Within AM05, Sb substituting for Pb (site 2 of 4) in Pb8STe7 (space group P-1) (1 in 16) (remark: doubtful: it includes the strain energy of another functional's geometry) is found to have a substitution energy E_sub of 1.34 eV.

Within DFT (PBEsol), the (101̄0) surface plane of Rh₃W (space group P6₃/mmc, No. 194) (4.7 Å thick film) is found to have an electron work function of 5.07 eV.

Within DFT-LDA, the (112̄0) surface plane of CaIr₂O₆ (space group P3̄1m, No. 162) (10.5 Å thick film) is found to have a near-Fermi-level density of states (DOS, window half-width ≈ 0.2 eV) of 0.612 states/eV per atom, a DOS spin polarization near EF of 19.39 % and a maximum atom-resolved spin moment of 0.672 μB.

ordered Cd₀.₂₅Hg₀.₅Zn₀.₂₅S (space group P3m1, No. 156) was studied in Stillinger-Weber (force field), where its compression modulus equals 75 GPa.

P incorporated on the Se sublattice (site 2 of 4) in ordered TaW₀.₅Mo₀.₅Se₄ (space group P6̄m2, No. 187) (substitution level 1/32) was studied in r2SCAN+D3(BJ), where its lattice parameter along the a axis equals 3.378 Å, its c equals 25.82 Å, its average bond length at the dopant site (3 nearest neighbors) equals 2.404 Å and its atomic volume change ΔΩ/Ω0 equals -0.241 %.

The (100) surface of LaAg2Al2 (space group P4/nmm) (6.6 Å film) was studied in r2SCAN meta-GGA, where its near-Fermi-level density of states (DOS, window half-width ≈ 0.2 eV) equals 0.764 states/eV per atom.

Within SOGGA, the (010) surface plane of Mo₂TaTi (space group Cmcm, No. 63) (8.9 Å thick film) is found to have a near-Fermi-level density of states (DOS, window half-width ≈ 0.2 eV) of 1.093 states/eV per atom.

Bi substituting for S in a sheet of TaS2 (1 in 24) was studied in r2SCAN meta-GGA (remark: doubtful), where its substitution energy E_sub equals 2.22 eV.

Co₅Hf₄Y (space group P4/mmm, No. 123) was studied in MACE-MPA-0 (machine-learned potential), where its compression modulus equals 124 GPa.

The (100) surface plane of BrHORb₂ (space group P2₁/m, No. 11) (13.1 Å thick film) was studied in DFT-LDA, where its electron affinity (EA) equals 1.57 eV.

Within r2SCAN+SOC, the (101̄0) surface plane of AuPdSb₂ (space group P3̄m1, No. 164) (14.7 Å thick film) is found to have a near-Fermi-level density of states (DOS, window half-width ≈ 0.2 eV) of 0.457 states/eV per atom.

Within r2SCAN meta-GGA, a neutral Ga vacancy in AlGa₂Hf₂ (space group P4/mbm, No. 127) (40-atom cell, chemical potentials of the pure elements) is found to have an energy of formation of 2.10 eV.

Within DFT (PBEsol), Zr2Ni4ZnAl (space group P-3m1) is found to have a near-Fermi-level density of states (DOS, window half-width ≈ 0.2 eV) of 0.700 states/eV per atom.

Pb incorporated on the Al sublattice (site 2 of 3) in ordered Ga₀.₆₂₅Al₀.₃₇₅As (space group R3m, No. 160) (substitution level 1/9) was studied in DFT (PBEsol), where its substitution energy E_sub equals 2.00 eV.

A neutral Rb vacancy in ordered Cs₀.₅Rb₀.₅MgBi (space group P4mm, No. 99) (24-atom supercell) was studied in PBEsol+D3(BJ), where its calculated maximum gap around the Fermi energy equals 0.465 eV and its calculated HOMO-LUMO gap equals 0.000 eV.

A neutral Cd vacancy in Cd₄F₆O (space group P4₂/nmc, No. 137) (44-atom supercell) was studied in RS-DDH, where its calculated HOMO-LUMO gap equals 0.604 eV, its net spin magnetization integrated over the cell equals 2 μB and its maximum atom-resolved spin moment equals 0.912 μB.

Within DFT (PBEsol), AgGaO₈Se₂ (space group C2/m, No. 12) is found to have an enthalpy of formation of -0.85 eV atom⁻¹.

Within PET-MAD-S 1.6 (machine-learned potential), Ge₃S₂Se₆Zr (space group P1, No. 1) (remark: doubtful: it includes the strain energy of another functional's geometry) is found to have an enthalpy of formation of -0.48 eV atom⁻¹.

Within DFT (PBEsol), Mg₅Zn (space group P6̄m2, No. 187) is found to have a V/N of 21.0 Å^3/atom.

Within HSE06 hybrid DFT, the (010) surface plane of lanthanum diarsenide (space group P2₁/c, No. 14) (13.7 Å thick film) is found to have a calculated VBM–CBM gap of 0.00 eV.

Co₄GaV₃ (space group Fmmm, No. 69) was studied in r2SCAN meta-GGA, where its V/N equals 11.9 Å^3/atom.

Within HSE06 hybrid DFT, H₆K₂Pd (space group Fm3̄m, No. 225) is found to have a calculated VBM–CBM gap of 4.46 eV.

Within MACE-MPA-0 (machine-learned potential), Ag₆AlCu₃In₂ (space group C2/m, No. 12) is found to have a V/N of 16.9 Å^3/atom.

Within DFT (PBEsol), a neutral Mn vacancy in MnNi₂Sc₂ (space group C2/m, No. 12) (30-atom supercell) is found to have a near-Fermi-level density of states (DOS, window half-width ≈ 0.4 eV) of 0.961 states/eV per atom, a DOS spin polarization near EF of -5.17 %, a net spin magnetization integrated over the cell of 2.946 μB and a maximum atom-resolved spin moment of 2.954 μB.